Simulation summary

## Si0.5Ge0.5(100)(2×1) with one F per dimer atom, etch step (*Ge)2(*SiF)GeF + F2(g) → (*Ge)2GeF2 + *SiF2 (F2 breaking the Ge-Si dimer bond), in-plane supercell area: 1.22 nm2
r²SCAN+rVV10 results
remark: one random arrangement of the alloy
bond length of the newly formed Ge–F bond in the product state: 1.72 Å
bond length of the newly formed Si–F bond in the product state: 1.59 Å

## Ge(111) with a single hydrogen atom chemisorbed on each first-layer germanium atom, etch step (*Ge)3Ge(OH) + HF(g) → (*Ge)2GeF(OH) + *GeH (HF breaking the Ge-Ge back bond), lateral cell size: 1.25 nm²
r²SCAN+rVV10 results
d(Ge–F) of the new bond in the product: 1.78 Å
d(Ge–H) of the new bond in the product: 1.54 Å